Computed values

formula; space group; method; plasma frequency [eV]; v_F,rms [×10⁵ m/s]; ρ·λ [×10⁻¹⁶ Ω m²]; lowest Drude plasma frequency [eV]; ω_p,max [eV]; product of bulk resistivity and mean free path (ρ_0λ) along the optimal axis [×10⁻¹⁶ Ω m²]
HfZrO; P21/c; r²SCAN; 2.96; 4.22; 24.7; 2.35; 3.60; 17.1